Calculated properties

Compound, Symmetry, Functional, Result
Al₆H₄Li₅, #166, r2SCAN+rVV10, E_hull (compound itself excluded from the hull) 36 meV atom⁻¹; DOS(EF) 0.16 per eV per atom
low-temperature Ge₃Ru₂, -, r2SCAN+rVV10, E_hull (compound itself excluded from the hull) -82 meV atom⁻¹
AlGa, #139, r2SCAN, E_hull (compound itself excluded from the hull) 48 meV atom⁻¹; DOS(EF) 0.33 per eV per atom
Ag₂LiSb, #63, r2SCAN, E_hull (compound itself excluded from the hull) 53 meV atom⁻¹; DOS(EF) 0.31 per eV per atom
Sr4Ge4SeS7, P21, r2SCAN+rVV10, E_hull (compound itself excluded from the hull) 37 meV atom⁻¹; cohesive energy of the solid 4.41 eV/atom
La3AsO4(AsO4)(N3), P1, r2SCAN+rVV10, E_hull (compound itself excluded from the hull) 165 meV atom⁻¹
GaN₂P, #9, HSE06, E_hull (compound itself excluded from the hull) 73 meV atom⁻¹
scheelite-type barium molybdate(VI), -, r2SCAN, E_hull (compound itself excluded from the hull) -116 meV atom⁻¹
IK₂Rb₂, #164, r2SCAN+rVV10, E_hull (compound itself excluded from the hull) 25 meV atom⁻¹; DOS(EF) 0.50 per eV per atom
CdNa₂Se₂, #122, r2SCAN+rVV10, E_hull (compound itself excluded from the hull) 32 meV atom⁻¹
GeNaNbO₅, #9, r2SCAN, E_hull (compound itself excluded from the hull) -6 meV atom⁻¹
CuOPTh, #129, r2SCAN, E_hull (compound itself excluded from the hull) -47 meV atom⁻¹; DOS(EF) 0.03 per eV per atom
GaKSe₂, #140, r2SCAN+rVV10, E_hull (compound itself excluded from the hull) 16 meV atom⁻¹
rhombohedral K2Sn2O3, R-3m, r2SCAN, E_hull (compound itself excluded from the hull) 5 meV atom⁻¹
AlHO₂Sr, #46, r2SCAN, E_hull (compound itself excluded from the hull) 50 meV atom⁻¹
Ag₃Hf₂Lu₂Ta, #129, r2SCAN, E_hull (compound itself excluded from the hull) 70 meV atom⁻¹; cohesive energy of the solid 4.87 eV/atom; DOS(EF) 0.83 per eV per atom